We ran DFT (PBEsol) on wurtzite ZnS (space group P63mc) (started as wurtzite) (remark: doubtful: it includes the strain energy of another functional's geometry) and found that its ΔE (vs. P63mc phase) is 1.40 meV per atom.
We ran r²SCAN+D3(BJ) on NiAs-type magnesium sulphide (space group P63/mmc) and found that its ΔE (vs. P63mc phase) is -34.86 meV per atom.
We ran DFT (PBEsol) on 3C-silicon carbide and found that its ΔE (vs. P63mc phase) is 1.11 meV per atom.
When 2H beta-gallium(II) selenide is calculated with PET-MAD-S 1.6 (machine-learned potential) (remark: doubtful: it includes the strain energy of another functional's geometry), the ΔE (vs. P63mc phase) is -0.80 meV per atom.
We ran revPBE on hexagonal tungsten mononitride (space group P-6m2) (remark: doubtful: it includes the strain energy of another functional's geometry) and found that its ΔE (vs. P63mc phase) is 102.5 meV per atom.
When tin(IV) sulfide (SnS2) (space group Fd-3m) is calculated with DFT (LDA) (remark: doubtful: it includes the strain energy of another functional's geometry), the ΔE (vs. P63mc phase) is 5.49 meV per atom.
We ran DFT (PBEsol) on cadmium sulphide (CdS) (space group R3m) and found that its ΔE (vs. P63mc phase) is 0.09 meV per atom.
When 9R-barium manganite is calculated with MACE-MPA-0+D3(BJ) (machine-learned potential) (remark: not the ground state), the ΔE (vs. P63mc phase) is -1.20 meV per atom.
We ran revTPSS on MoN (space group P63/mmc) (remark: doubtful: it includes the strain energy of another functional's geometry) and found that its ΔE (vs. P63mc phase) is 11.92 meV per atom.
We ran PBE+D3(BJ) on CsCl-type silver(I) iodide (space group Pm-3m) and found that its ΔE (vs. P63mc phase) is 304.3 meV per atom.
We ran r²SCAN+rVV10 on tin carbide (SnC) (space group P3m1) and found that its ΔE (vs. P63mc phase) is 0.20 meV per atom.
We ran MACE-MPA-0 (machine-learned potential) on hexagonal gallium(II) telluride (space group P63/mmc) (remark: doubtful: it includes the strain energy of another functional's geometry) and found that its ΔE (vs. P63mc phase) is 0.21 meV per atom.
We ran DFT (r2SCAN) on HfC (space group P-6m2) (remark: doubtful: it includes the strain energy of another functional's geometry) and found that its ΔE (vs. P63mc phase) is 222.3 meV per atom.
We ran WC on Au1 Nd1 Pb1 (space group P63/mmc) (remark: doubtful: it includes the strain energy of another functional's geometry) and found that its ΔE (vs. P63mc phase) is -14.73 meV per atom.
When gallium(III) nitride (GaN) (wurtzite starting geometry) is calculated with vdW-DF-cx (remark: doubtful: it includes the strain energy of another functional's geometry), the ΔE (vs. P63mc phase) is -256.0 meV per atom.
We ran PET-OMAD-S (machine-learned potential) on ordered ZnS0.5Se0.5 (space group P-4m2) and found that its ΔE (vs. P63mc phase) is -4.79 meV per atom.
When CaGe2 (space group I4/mmm) is calculated with DFT (r2SCAN) (remark: doubtful: it includes the strain energy of another functional's geometry), the ΔE (vs. P63mc phase) is 254.2 meV per atom.
When wurtzite GeC (space group P63mc) (started as wurtzite) is calculated with DFT (LDA) (remark: doubtful: it includes the strain energy of another functional's geometry), the ΔE (vs. P63mc phase) is 3.36 meV per atom.